Sn₂NbHfS₈, neutral Hf antisite on the Sn site (Hf_{Sn}) (site 1 of 2) in a sheet, periodic cell with 36 atoms / HSE12s / mean density of states in a window of roughly ±0.4 eV centred on E_F: 0.229 states/eV per atom
CoRh₄ (I4/m) / PBEsol / mean density of states in a window of roughly ±0.4 eV centred on E_F: 1.406 states/eV per atom / near-E_F spin polarization: -1.83 % / highest spin magnetic moment among all atomic sites: 1.577 μB
Ti5CuAl4 (P4/mmm), neutral Cu-on-Ti antisite (site 2 of 3), 40-atom cell / r2SCAN / mean density of states in a window of roughly ±0.4 eV centred on E_F: 0.799 states/eV per atom
Nb₆Si₅ (C2/c) / OFR2 / mean density of states in a window of roughly ±0.4 eV centred on E_F: 0.533 states/eV per atom
Sn₄Al₂Sr₃ (C2/m) / r2SCAN / mean density of states in a window of roughly ±0.4 eV centred on E_F: 0.155 states/eV per atom
Ru₃WGe₄ (R3) / OFR2 / mean density of states in a window of roughly ±0.4 eV centred on E_F: 0.612 states/eV per atom
beta-molybdenum diboride (R3̄m), Ru incorporated on the Mo sublattice (Ru_{Mo}), 1 out of 8 / r2SCAN / mean density of states in a window of roughly ±0.4 eV centred on E_F: 0.270 states/eV per atom
Nb₄Ti₂CN₅ (P1) / HSE12s / mean density of states in a window of roughly ±0.4 eV centred on E_F: 0.345 states/eV per atom
ZnCo₂Si (Fm3̄m) / r2SCAN / mean density of states in a window of roughly ±0.4 eV centred on E_F: 0.570 states/eV per atom
GaFe₈Sc₃ (Cm), Os incorporated on the Fe sublattice (Os_{Fe}) (site 1 of 4), 1 out of 24 / HSE06 / mean density of states in a window of roughly ±0.4 eV centred on E_F: 0.441 states/eV per atom / near-E_F spin polarization: -33.22 % / total spin moment per cell: 52.63 μB / highest spin magnetic moment among all atomic sites: 2.973 μB
Ag6Cu5Al (Amm2) / r2SCAN+D4 / mean density of states in a window of roughly ±0.4 eV centred on E_F: 0.299 states/eV per atom
Mg2In5Bi (Pbam) / PBEsol / mean density of states in a window of roughly ±0.4 eV centred on E_F: 0.447 states/eV per atom
Al₄FeY (Pmma) / PBEsol / mean density of states in a window of roughly ±0.4 eV centred on E_F: 0.515 states/eV per atom
WCrB (Pnma) / PBEsol / mean density of states in a window of roughly ±0.4 eV centred on E_F: 0.666 states/eV per atom
Mg2YSi2 (P2/m), As substituting for Si, 1 in 12 / HSE06 / mean density of states in a window of roughly ±0.4 eV centred on E_F: 0.264 states/eV per atom
Sr4Fe3IrSi4 (P-4m2), neutral Si vacancy (next to 4 Fe), 24-atom cell / r2SCAN / mean density of states in a window of roughly ±0.4 eV centred on E_F: 0.683 states/eV per atom / near-E_F spin polarization: -15.77 % / total spin moment per cell: 12.09 μB / highest spin magnetic moment among all atomic sites: 2.642 μB
ordered Ti₂Sn₀.₅Si₀.₅N (P6̄m2) / PBEsol / mean density of states in a window of roughly ±0.4 eV centred on E_F: 0.564 states/eV per atom
InTa₂Se₂S₂ (Cm), neutral Se monovacancy (V_{Se}), periodic cell with 35 atoms / HSE06 / mean density of states in a window of roughly ±0.4 eV centred on E_F: 0.321 states/eV per atom
V₁₀Ge₇ (P3̄1m), neutral Ge self-interstitial (Geᵢ), periodic cell with 34 atoms / LDA / mean density of states in a window of roughly ±0.4 eV centred on E_F: 0.850 states/eV per atom
InAlPt₃Pd₃ (C2/m) / optB86b-vdW / mean density of states in a window of roughly ±0.4 eV centred on E_F: 0.747 states/eV per atom
Pd3Se8 (R-3), neutral O interstitial, 44-atom cell / MS1 / mean density of states in a window of roughly ±0.4 eV centred on E_F: 0.515 states/eV per atom
Hf2Ge (I4/mcm), Zr substituting for Hf, 1 in 16 / PBEsol / mean density of states in a window of roughly ±0.4 eV centred on E_F: 0.454 states/eV per atom
Ta₇HfC₈ (P2/m), neutral Hf antisite on the Ta site (Hf_{Ta}) (site 5 of 5), periodic cell with 32 atoms / HSEsol / mean density of states in a window of roughly ±0.4 eV centred on E_F: 0.246 states/eV per atom
TiCo2Al3 (P4/mmm), Zn substituting for Al (8-fold site), 1 in 12 / r2SCAN / mean density of states in a window of roughly ±0.4 eV centred on E_F: 0.549 states/eV per atom
Nb₆TaC₂N₅ (P6̄m2), Pb incorporated on the Nb sublattice (Pb_{Nb}) (site 1 of 3), Pb doping level: 5.56% / r2SCAN / mean density of states in a window of roughly ±0.4 eV centred on E_F: 0.365 states/eV per atom
PdPt₈Ca₂Sr (C2/m) / optB88-vdW / mean density of states in a window of roughly ±0.4 eV centred on E_F: 0.612 states/eV per atom
Ta2W2Se7Te (Pm), neutral W vacancy (next to 4 Se and 2 Te), 24-atom cell / HSE06 / mean density of states in a window of roughly ±0.4 eV centred on E_F: 0.261 states/eV per atom
Ta2WN3 (P3), Ti substituting for W, 1 in 6 / r2SCAN+SOC / mean density of states in a window of roughly ±0.4 eV centred on E_F: 0.303 states/eV per atom
AlCu₆Ag₅ (Cm) / SG4 (remark: doubtful) / mean density of states in a window of roughly ±0.4 eV centred on E_F: 0.281 states/eV per atom
NaPd3Ge2 (Imma), Pt substituting for Pd (site 2 of 2), 1 in 18 / PBEsol / mean density of states in a window of roughly ±0.4 eV centred on E_F: 0.261 states/eV per atom
Ti₃TaSi₄ (Cmc2₁) / PBEsol / mean density of states in a window of roughly ±0.4 eV centred on E_F: 0.470 states/eV per atom / E_mix (ref. TiSi and TaSi, both Pnma): -18.88 meV/atom
Cr3Si-type PtNb₃ / TM / mean density of states in a window of roughly ±0.4 eV centred on E_F: 1.113 states/eV per atom